Computed values

| Compound | Space group | Case | Theory | Remark | Surface energy [J/m2] |
|---|---|---|---|---|---|
| trigonal GeSiTe3(10-12) surface | P-31m | - | r²SCAN+D4 | - | 0.25 |
| tetragonal holmium magnesium germanide Ho2MgGe2(2 1 1) surface | P4/mbm | - | r²SCAN | - | 1.30 |
| monoclinic intermetallic Ta5Nb2W5(3 1 -3) surface | C2/m | - | r²SCAN | - | 2.86 |
| Ba2CuO3 | Immm | (110) surface | r²SCAN | - | 0.56 |
| monoclinic calcium nickel iridium oxide Ca2NiIrO6(0 1 1) surface | P21/c | - | r²SCAN | - | 1.24 |
| cubic erbium copper antimonide Er3Cu3Sb4(3 2 1) surface | I-43d | - | r²SCAN+rVV10 | may be polar | 1.37 |
| Cr4Al13Si4 | F-43m | (211) surface | r²SCAN | - | 1.56 |
| NiO(OH) | Cm | (001) surface | r²SCAN+U | - | 0.48 |
| tetragonal Cu2CdGeTe4(1 1 0) surface | I-42m | - | r²SCAN | may be polar | 0.40 |
| IrO2 | Pa-3 | (100) surface | r²SCAN | - | 2.14 |
| hexagonal molybdenum nitride Mo4N3(20-21) surface | P63/mmc | - | r²SCAN | - | 2.47 |
| cubic Ca4GeSiO8(2 1 0) surface | F-43m | - | r²SCAN | - | 1.13 |
| tetragonal rubidium strontium mercury fluoride Rb16SrHg7F32(0 0 1) surface | P4/mmm | - | r²SCAN | - | 0.23 |
| La17MnSn6O36 | P1 | (001) surface | r²SCAN | perhaps lowered by a distortion | 0.59 |
| tetragonal ordered Ta0.625Nb0.375(1 1 1) surface | P4/mmm | - | r²SCAN | - | 2.60 |
| WB4 | P63/mmc | (10-10) surface | r²SCAN+rVV10 | - | 3.29 |
| tetragonal yttrium palladium silicide YPd2Si2(1 1 4) surface | I4/mmm | - | r²SCAN | - | 1.52 |
| monoclinic barium lanthanum oxide Ba3La4O9(2 2 -1) surface | Cc | - | r²SCAN | - | 0.75 |
| hexagonal intermetallic La5CuBi3(10-10) surface | P63/mcm | - | r²SCAN+rVV10 | - | 0.86 |
| monoclinic Ni15PdSi8O32(1 1 0) surface | C2/m | - | r²SCAN+U | may be polar | 1.82 |
| hexagonal zirconium iron silicide Zr2Fe3Si(10-10) surface | P63/mmc | - | r²SCAN | - | 2.39 |
| hexagonal intermetallic Zr6AuBi2(21-30) surface | P-62m | - | r²SCAN | - | 1.53 |
| Mg2InAsN4 | Pmn21 | (110) surface | r²SCAN | - | 1.49 |
| trigonal barium zinc oxide BaZnO2(0001) surface | P3121 | - | r²SCAN | - | 0.92 |
| orthorhombic barium zinc antimonide Ba2ZnSb2(1 2 0) surface | Ibam | - | r²SCAN+rVV10 | - | 0.58 |
| monoclinic intermetallic Ra3Zn2Ga(0 1 0) surface | C2/c | - | r²SCAN | - | 0.31 |
| orthorhombic strontium platinum silicide SrPtSi2(1 3 1) surface | Cmcm | - | r²SCAN+rVV10 | - | 1.15 |
| hexagonal intermetallic Nb2Fe3Al(20-23) surface | P63/mmc | - | r²SCAN | - | 2.69 |
| tetragonal AgBiOS(1 0 2) surface | P4/nmm | - | r²SCAN+rVV10 | - | 0.79 |
| Cd2Ta2O7 | Fd-3m | (111) surface | r²SCAN | - | 1.42 |
| monoclinic Ag16Cd7SnSi8S32(1 1 0) surface | Cm | - | r²SCAN | - | 0.24 |
| cubic intermetallic BaAu4Sn12(1 0 0) surface | Im-3 | - | r²SCAN | - | 0.68 |